Simulation summary

| Formula | Symmetry | Theory | Result |
|---|---|---|---|
| Rb2NaBr3 | C2/c, no. 15 | r2SCAN+rVV10 | quadrupole coupling size (Na) 1.04 MHz; highest NQR line (Na) 0.585 MHz |
| Sr2Zn4AlSi3 | P-4m2, no. 115 | r²SCAN | quadrupole coupling size (Al) 12.7 MHz; highest NQR line (Al) 3.81 MHz |
| SrNiGe2Si | I4mm | r²SCAN | quadrupole coupling size (Ni) 7.80 MHz; highest NQR line (Ni) 3.90 MHz; field gradient Vzz (Ge) 11.9 ×10²¹ V/m²; field gradient's asymmetry (Ge) 0.31; quadrupole coupling size (Ge) 56.5 MHz; highest NQR line (Ge) 9.35 MHz |
| Mn2ZnGa | I4/mmm, no. 139 | r²SCAN | quadrupole coupling size (Zn) 8.80 MHz; highest NQR line (Zn) 2.64 MHz; field gradient Vzz (Ga) -3.49 ×10²¹ V/m²; field gradient's asymmetry (Ga) 0.00; quadrupole coupling size (Ga) 14.4 MHz; highest NQR line (Ga) 7.21 MHz |